[r2SCAN meta-GGA] Ru2CuAl9 [P-3m1]: V/N = 14.3 Å³/atom